DFT results

At the r2SCAN+rVV10 level, Ir adatom on a free-standing 1H-WS2 monolayer with two neighbouring V_S2 column vacancies, top and bottom S missing in each (at the relaxed adatom position) shows a Bader charge of Ir of -0.49 e, a Hirshfeld moment of Ir of 0.61 μB, a net spin moment of 1 μB and a shortest Ir-W distance of 2.44 Å.
According to r2SCAN on r2SCAN+rVV10 geometries, a surface Ir atom (bonded to 9 Ir, and to Si of the adsorbate; level with the adsorbate-free surface's top heavy atom; one of 2 alike) beside the adsorbed product of the step SiH2Cl* → SiH2* + Cl* (earlier: SiH2Cl2 dissociates at its bond to Cl) on bare (111)-oriented iridium surface (surface coverage 0.98 nm⁻²) (remark: one H had left the Si atom beforehand, which the equation doesn't show; the product may have lower forms) has a Bader charge of Ir (ground state) of -0.48 e, a Bader charge of Ir (with the core hole, counting its charge) of -0.58 e and a range of the initial-state Ir 4f7/2 shifts over the like atoms (highest less lowest) of 0.07 eV.
At the r2SCAN+rVV10 level, one Ir atom on free-standing 1L 1H-MoS2 with a 21.8°-misoriented 5-7 tilt boundary with Mo-Mo bonds (at the relaxed adatom position) shows a Bader charge of Ir of -0.19 e, a shortest Ir-S distance of 2.33 Å and a shortest Ir-Mo distance of 2.50 Å.
At the r2SCAN level, an Ir atom inserted into amorphous Ru50Zr50 (initially placed in the largest voids and relaxed, averaged over sites) (remark: a learned potential made the glass) shows a Bader charge of Ir (at rest) of -1.76 e, a Bader volume of Ir (at rest) of 23.8 Å³, a magnetic moment of Ir (at rest) of 0.0 μB and a distance from Ir to its nearest atom (at rest) of 2.58 Å.
At the r2SCAN+rVV10 level, Ir adatom on freestanding 1T-PtSe2 (monolayer) with an isolated Pt vacancy (in its adsorbed configuration, reached from the upper face) shows a Bader charge of Ir of 0.19 e, a Hirshfeld moment of Ir of 0.00 μB, a net spin moment of 1 μB and a shortest Ir-Se distance of 2.29 Å.
According to r2SCAN+rVV10, single Ir atom on suspended graphene with a hexavacancy (one C6 ring missing) whose 6 rim atoms are each saturated with one F (at the relaxed adatom position) has a Bader charge of Ir of 0.16 e, a Hirshfeld moment of Ir of 0.62 μB, a net spin moment of 1 μB and a shortest Ir-C distance of 1.97 Å.
At the r2SCAN level, an interstitial Ir solute atom in hydrogenated amorphous silicon carbonitride SiCN:H (39% H) (charge state +1, ground-state site in each structural model, averaged over models) (remark: the glass is a bond-switching model) shows a Bader charge of Ir of -0.51 e and a net spin moment of 0 μB.
According to r2SCAN, an extra Ir atom in fluorosilicate glass (SiOF) with 7% F (charge +2, mean over cells' lowest sites) (remark: the glass is a bond-switching model) has a Bader charge of Ir of 1.10 e and a net spin moment of 1 μB.
At the r2SCAN level, Ir on Nb's site at the top of the slip by 1/2[1-11] on (110) in niobium (No. 229) shows a Bader charge of Ir (on the site nearest the fault plane) of -1.94 e, a distance from Ir to its nearest atom (on the site nearest the fault plane) of 2.706 Å, a Bader charge of Ir (far from the fault) of -1.96 e, a distance from Ir to its nearest atom (far from the fault) of 2.819 Å and a relaxation volume (far from the fault) of -5.7 Å³.
According to r2SCAN, an extra Ir atom in amorphous W39Si23N38 (relaxed from the largest voids, mean over sites) (remark: a learned potential made the glass) has a Bader charge of Ir (at rest) of -0.78 e, a Bader volume of Ir (at rest) of 20.6 Å³, a magnetic moment of Ir (at rest) of 0.0 μB and a distance from Ir to its nearest atom (at rest) of 2.08 Å.
According to r2SCAN, Ir substituted at the Ta position in non-crystalline TaN (site-averaged) (remark: a learned potential made the glass) has a Bader charge of Ir of 0.00 e, a Bader volume of Ir of 17.2 Å³, a magnetic moment of Ir of 0.0 μB and a distance from Ir to its nearest atom of 2.10 Å.
At the r2SCAN level, an Ir atom inserted into amorphous HfO2 (charge state +2, ground-state site in each structural model, averaged over models) (remark: a learned potential made the glass) shows a Bader charge of Ir of 0.90 e and a net spin moment of 1 μB.
According to r2SCAN, Ir substituted at the Ni position in non-crystalline Ni60Nb40 (site-averaged) (remark: a learned potential made the glass) has a Bader charge of Ir of -1.37 e, a Bader volume of Ir of 19.6 Å³, a magnetic moment of Ir of 0.0 μB and a distance from Ir to its nearest atom of 2.44 Å.
According to r2SCAN+rVV10, single Ir atom on freestanding pristine monolayer 1T-TiS2 (at the relaxed adatom position) has a Bader charge of Ir of 0.00 e, a shortest Ir-S distance of 2.21 Å and a shortest Ir-Ti distance of 2.73 Å.